## Tl$_4$SnS$_3$ (thallium tin sulfide) in Cc
r2SCAN+rVV10 results
net magnetization: 0.00 μ_B/atom

## KAgO (potassium silver oxide) in P6$_3$/mmc
DFT-r2SCAN results
net magnetization: 0.00 μ_B/atom

## LiBO2 in P-4m2
DFT-r2SCAN results
net magnetization: 0.00 μ_B/atom

## MoMn$_3$B$_4$ (molybdenum manganese boride) in Pm
DFT-PBE results
net magnetization: 0.76 μ_B/atom

## ScCo$_2$B (scandium cobalt boride) in Fm$\bar{3}$m
DFT-PBE results
net magnetization: 0.00 μ_B/atom

## rhombohedral DyNi4B4 in #166
DFT-PBE results
remark: 4f moments left out
net magnetization: 0.00 μ_B/atom

## Ge1 P4 Sr2 in I$\bar{4}$2d
DFT-r2SCAN results
net magnetization: 0.00 μ_B/atom

## Sc2Be2C2S in R-3m
DFT-r2SCAN results
net magnetization: 0.00 μ_B/atom

## Be1 Cu2 Se4 Si1 in I$\bar{4}$
DFT-r2SCAN results
net magnetization: 0.00 μ_B/atom

## MoGa$_2$ intermetallic in Cmcm
DFT-r2SCAN results
net magnetization: 0.00 μ_B/atom

## elpasolite K2NaScF6 in Fm-3m
r2SCAN0 results
net magnetization: 0.00 μ_B/atom

## Ta$_2$H (tantalum hydride) in C2/m
DFT-r2SCAN results
net magnetization: 0.00 μ_B/atom

## CuTaF6 in I4/m
DFT-r2SCAN results
net magnetization: 0.00 μ_B/atom

## CrRe$_3$B$_2$ (chromium rhenium boride) in Cmmm
DFT-r2SCAN results
net magnetization: 0.00 μ_B/atom

## Cs$_2$SrF$_4$ (cesium strontium fluoride) in Cmcm
DFT-PBEsol results
net magnetization: 0.00 μ_B/atom

## F2 O10 Si4 V3 in C2/m
r2SCAN+rVV10 results
net magnetization: 0.00 μ_B/atom